Calculated properties

PBEsol gives hexagonal AlTi4N2S [P-6m2] (remark: without LO-TO splitting) a highest optical phonon frequency at Γ of 598 1/cm.
LDA predicts that monoclinic BiSnIn [Cm] has a near-Fermi-level density of states (DOS, window half-width ≈ 0.4 eV) of 0.528 states/eV per atom.
HSE06 gives Ga2Al2P3As [P3m1] an enthalpy of formation of -0.60 eV per atom.
r2SCAN-L gives orthorhombic TaZr2N3 [Immm] an enthalpy of formation of -1.57 eV per atom.
r2SCAN predicts that tetragonal Al5IrRh4 [P4/mmm] has an enthalpy of formation of -1.15 eV per atom.
r2SCAN+D4 gives trigonal CdCa2O3 [P-3m1] (lattice parameters set to Ca2MgO3 values) a lowest optical-branch frequency at the BZ center (negative for an imaginary mode) of 135.9 1/cm, an ε∞ (isotropic average) of 3.963, a n_avg (long-wavelength limit, mean over directions) of 1.991 and a linear birefringence (e-ray index minus o-ray index) of -0.017.
LAK predicts that tetragonal Ga2AuZr [P4/mmm] has an enthalpy of formation of -0.49 eV per atom.
SOGGA gives monoclinic ZrTl2Cl4I2 [C2/m] a harmonic mean of the directional hole effective masses of 0.742 m0.
LAK predicts that tetragonal ZnCdYLa [P4mm] has a cell volume per atom of 28.0 Å^3/atom.
r2SCAN gives Ga3BP4 [R3m] (-1% uniaxial strain along [0001]) a strain averaged over the two transverse directions of 0.196 %.
HISS predicts that orthorhombic AlV2 [Cmcm] (under an applied pressure of 9 GPa) has a computed band-gap energy of 0.00 eV.
TPSS gives cubic SnAlPt [F-43m] a cell volume per atom of 19.7 Å^3/atom.
PBEsol predicts that cubic Cs3OI [Pm-3m] has a computed Eg^dir of 0.389 eV.
r2SCAN+rVV10 predicts that trigonal PtSn2Se6 [P-31m] ((0001) in-plane biaxial strain of +0.75%) has a lowest optical-branch frequency at the BZ center (negative for an imaginary mode) of 56.41 1/cm.
Measurements on unstrained HfSiO4 (amorphous) find a band gap of 6.0 eV. HSE12s gives scheelite-type HfSiO4 [I41/a] (-1.2% biaxial strain in the (110) plane) a computed band-gap energy of 6.98 eV.
HSE06 predicts that tetragonal CuPdPtHf [I-4m2] ((001) in-plane biaxial strain of +1.6%) has a lowest optical-branch frequency at the BZ center (negative for an imaginary mode) of 121.2 1/cm.
r2SCAN predicts that orthorhombic InZnCuTi [Pmmm] has a near-Fermi-level density of states (DOS, window half-width ≈ 0.2 eV) of 0.758 states/eV per atom and a mean Fermi velocity ⟨vF⟩ of 3.521 10⁵ m/s.
r2SCAN+D3(BJ) gives monoclinic AgZnPd4Ca4 [C2/m] an enthalpy of formation of -0.65 eV per atom.
r2SCAN gives rhombohedral HgMg4STe4 [R3m] a cell volume per atom of 31.8 Å^3/atom.
r2SCAN gives Sc2ZrMg [Pmmm] an enthalpy of formation of 0.03 eV per atom.
r2SCAN+D3(BJ)-ATM predicts that monoclinic GaAlS3 [Cc] has an electron effective mass m* of 0.35 m0.
HSE06 gives trigonal In4N2PSb [P3m1] (under biaxial strain of -3% in the (0001) plane, other dimensions fixed) (remark: doubtful) an E_strain of 22.12 meV per atom.
rVV10 gives rhombohedral Ir4Se3SF4 [R3m] a bulk modulus K of 57 GPa.
BLYP+U gives cubic VAlO4 [F-43m] ((001) in-plane biaxial strain of -1%) (remark: without LO-TO splitting) a highest optical phonon frequency at Γ of 1006 1/cm.
PET-OMat-S (machine-learned potential) gives rhombohedral IrRbF6 [R-3m] (remark: without LO-TO splitting) a highest optical phonon frequency at Γ of 628 1/cm.
MN15 predicts that orthorhombic ordered GaAs0.8Sb0.2 [Imm2] has a computed Eg^dir of 2.162 eV.
PBEsol predicts that orthorhombic ZnCd2S2Se [Imm2] has a lowest optical-branch frequency at the BZ center (negative for an imaginary mode) of 52.32 1/cm, a mean κ_lat (T = 300 K) of 9.699 W/m·K and an isotropic average of the lattice thermal conductivity tensor at room temperature in the absence of isotopic disorder of 10.01 W/m·K.
r2SCAN+D3(BJ) predicts that trigonal RuHfI6 [P-31m] ((0001) in-plane biaxial strain of -0.75%) (remark: without LO-TO splitting) has a highest optical phonon frequency at Γ of 198 1/cm.
HSE06 gives monoclinic In2ScGaN4 [Cm] ((100) in-plane biaxial strain of -1%) a lowest optical-branch frequency at the BZ center (negative for an imaginary mode) of 114.7 1/cm.
rev-vdW-DF2 gives PtCo2 [Cmcm] a net magnetization of 1.28 μB per atom.
PBEsol predicts that monoclinic GaInLu4N6 [P2/m] (remark: doubtful) has an electron effective mass m* of 0.32 m0.
PET-MAD-S 1.6 (machine-learned potential) gives orthorhombic TiAg2K2S4 [C222] an enthalpy of formation of -1.17 eV per atom.